When tetragonal Sc₂ZrAlN [P4/mmm, #123] is calculated with DFT-r2SCAN, the 3d-projected electron count per Sc site in the occupied bands is 1.8, the occupied Sc 3d band centre relative to EF is -2.32 eV, the 4d-projected electron count per Zr site in the occupied bands is 2.9, the occupied Zr 4d band centre relative to EF is -2.38 eV, the 3p-projected electron count per Al site in the occupied bands is 2.6 and the occupied Al 3p band centre relative to EF is -2.22 eV. When orthorhombic Ca₂ZnAs₂ [Cmc2₁, #36] is calculated with DFT-r2SCAN, the 3d-projected electron count per Zn site in the occupied bands is 10, the band center ε_3d − E_VBM of occupied Zn states is -7.16 eV, the 4s-projected electron count per As site in the occupied bands is 1.8, the band center ε_4s − E_VBM of occupied As states is -10.37 eV, the 4p-projected electron count per As site in the occupied bands is 4.9 and the band center ε_4p − E_VBM of occupied As states is -1.98 eV. When monoclinic TlMnF₄·H₂O [C2/c, #15] is calculated with r2SCAN+U, the valence-band hole effective mass at an angle of 4° to a is 8.6 mₑ and the hole mass 4° off the ab-plane normal is 16 mₑ. We ran DFT-HSE06 on Rb2KCdH5 [I4/mcm] and found that its computed energy band gap is 4.18 eV. When trigonal RbPbMgCl₆ [P3̄1c, #163] is calculated with r2SCAN+rVV10, the band center ε_3p − E_VBM of occupied Cl states is -2.23 eV. We ran r2SCAN+rVV10 on γ-NH₄Br [P4/nmm, #129] and found that its EFG Vzz (N) is -0.007 ×10²¹ V/m², its ηQ(N) is 0.00, its N NQCC (absolute value) is 0.0036 MHz, its max. NQR freq. (N) is 0.0027 MHz, its EFG Vzz (H) is 2.83 ×10²¹ V/m² and its ηQ(H) is 0.00. We ran r2SCAN+rVV10 on monoclinic Rb₂YBiSe₄ [P2/m, #10] and found that its cell volume per atom is 30.9 Å^3/atom. We ran r2SCAN+U on tetragonal Fe₂HfF₈ [I4̄2m, #121] and found that its EFG Vzz (Fe) is 18.7 ×10²¹ V/m², its ηQ(Fe) is 0.27, its EFG Vzz (Hf) is 13.8 ×10²¹ V/m², its ηQ(Hf) is 0.00, its Hf NQCC (absolute value) is 1125 MHz and its max. NQR freq. (Hf) is 241 MHz. We ran DFT-r2SCAN on Ag3SF [R3] and found that its formation energy from the elements is -0.53 eV atom⁻¹. We ran DFT-r2SCAN on hexagonal Zr₂CoAl₃ [P6₃/mmc, #194] and found that its Co NQCC (absolute value) is 30.2 MHz, its max. NQR freq. (Co) is 6.47 MHz, its EFG Vzz (Al) is -1.53 ×10²¹ V/m², its ηQ(Al) is 0.39, its Al NQCC (absolute value) is 5.43 MHz and its max. NQR freq. (Al) is 1.58 MHz. When Cu3MgFe2O8 [R-3m] is calculated with r2SCAN+U, the CIELAB lightness is 60, the colour parameter a* is -9, the b* (CIELAB color) is 6 and the chroma (C*ab) is 11. We ran r2SCAN+rVV10 shifted to the HSE06 gap on triclinic C₁₂H₁₈Cl₂N₂PdS [P1̄, #2] and found that its E_onset (direct absorption, α = 1/μm) is 3.63 eV, its computed absorption onset energy minus bandgap is 0.11 eV, its E_onset (direct absorption, α = 10/μm) is 3.67 eV, its direct absorption coefficient at 589 nm is 0.00 per μm and its η_max of an ideal 0.5 μm thick solar cell (direct transitions only) is 0.8 %. When tetragonal Mo₅CrSi₂ [P4̄m2, #115] is calculated with DFT-r2SCAN, the ⟨V_Bader⟩(Mo) is 14.6 Å3, the ⟨V_Bader⟩(Cr) is 10.9 Å3 and the ⟨V_Bader⟩(Si) is 14.6 Å3. We ran r2SCAN+U on CeCrZrO6 [P42nm] and found that its ⟨V_Bader⟩(Ce) is 15.5 Å3, its ⟨V_Bader⟩(Cr) is 7.0 Å3, its ⟨V_Bader⟩(Zr) is 10.3 Å3 and its ⟨V_Bader⟩(O) is 13.3 Å3. When cubic Sr₃Pt₃Bi₄ [I4̄3d, #220] is calculated with r2SCAN+rVV10, the modulus of elasticity in shear is 15.6 GPa, the Young modulus is 43.3 GPa, the transverse contraction ratio is 0.39, the volumetric mass density is 10.2 g/cc, the hydrostatic bulk modulus is 62.8 GPa and the elastic anisotropy index Aᵁ is 0.13. When monoclinic RbCaSbS₄ [P2₁/m, #11] is calculated with r2SCAN+rVV10, the EFG Vzz (Rb) is 2.15 ×10²¹ V/m², the ηQ(Rb) is 0.42, the Rb NQCC (absolute value) is 6.93 MHz, the max. NQR freq. (Rb) is 3.56 MHz, the EFG Vzz (Ca) is 1.83 ×10²¹ V/m² and the ηQ(Ca) is 0.86.